Simulation summary

Compound	Symmetry	Functional	Result
C13H4F5N	P-1	r2SCAN+rVV10	electron effective mass at 8° from the b axis 1.8 mₑ; effective electron mass at 17° to the c direction 6.1 mₑ; effective electron mass at 4° to the a* axis 22 mₑ
Ti<sub>3</sub>O<sub>5</sub>F	P-1	r2SCAN+U	electron effective mass at 6° from [10−1] 1.3 mₑ; electron effective mass at 20° from [1−11] 5.2 mₑ; electron effective mass at 10° from the b axis 12 mₑ
Na<sub>3</sub>Zn<sub>2</sub>AuO<sub>6</sub>	C2/m	r²SCAN	conduction-band effective mass along the [101] axis 1.9 mₑ; electron mass parallel to the b-axis 4.3 mₑ; electron effective mass at 2° from [10−1] 5.6 mₑ
PdRhF<sub>6</sub>	R-3	r²SCAN	m<sub>e</sub>* in the ab plane 8.1 mₑ; m<sub>e</sub>* along c 8.2 mₑ
NiGeO<sub>3</sub>	R-3	r2SCAN+U	m<sub>e</sub>* in the ab plane 0.32 mₑ; m<sub>e</sub>* along c 0.34 mₑ
Ba<sub>2</sub>ErCl<sub>7</sub>	P2<sub>1</sub>/c	r2SCAN+rVV10	m<sub>e</sub>* along a 3.7 mₑ; electron mass parallel to the b-axis 8.2 mₑ; m<sub>e</sub>* along c 14 mₑ
Cs<sub>6</sub>HCl<sub>3</sub>F<sub>2</sub>	C2/m	r2SCAN+rVV10	m<sub>e</sub>* along a 0.65 mₑ; electron mass parallel to the b-axis 0.65 mₑ; conduction-band effective mass normal to the (001) plane 0.85 mₑ
Rb<sub>3</sub>K<sub>4</sub>AgBr<sub>8</sub>	C2/m	r2SCAN+rVV10	effective electron mass at 8° to the c direction 0.41 mₑ; electron mass parallel to the b-axis 0.42 mₑ; effective electron mass at 8° to the a* axis 0.46 mₑ
K2TlInI4	P2/m	r2SCAN+rVV10	electron mass parallel to the b-axis 0.34 mₑ; m<sub>e</sub>* along a 0.34 mₑ; conduction-band effective mass normal to the (001) plane 1.2 mₑ
C<sub>11</sub>H<sub>10</sub>N<sub>4</sub>	P-1	r2SCAN+rVV10	electron effective mass at 16° from [01−1] 0.93 mₑ; effective electron mass at 20° to the a* axis 3.1 mₑ; electron effective mass at 16° from [111] 9.5 mₑ
Pr2MoB2O9	P-1	r²SCAN	electron effective mass m* along a direction tilted 19° from the reciprocal axis b* 11 mₑ; electron effective mass at 14° from the a axis 29 mₑ
SrZr<sub>4</sub>(AsO<sub>4</sub>)<sub>6</sub>	R-3	r²SCAN	m<sub>e</sub>* in the ab plane 2.6 mₑ; m<sub>e</sub>* along c 29 mₑ
CoO2	Pnma	r2SCAN+U	electron mass parallel to the b-axis 1.7 mₑ; m<sub>e</sub>* along a 2.2 mₑ
BiAlO3	P4mm	r²SCAN	m<sub>e</sub>* in the ab plane 0.35 mₑ; m<sub>e</sub>* along c 0.34 mₑ
Rb<sub>6</sub>Si<sub>2</sub>O<sub>7</sub>	P2<sub>1</sub>/c	r²SCAN	electron effective mass at 22° from [101] 0.42 mₑ; electron effective mass at 11° from [10−1] 0.45 mₑ; electron mass parallel to the b-axis 0.46 mₑ
CaAgScCl6	P-31c	r2SCAN+rVV10	m<sub>e</sub>* in the ab plane 2.3 mₑ; m<sub>e</sub>* along c 2.2 mₑ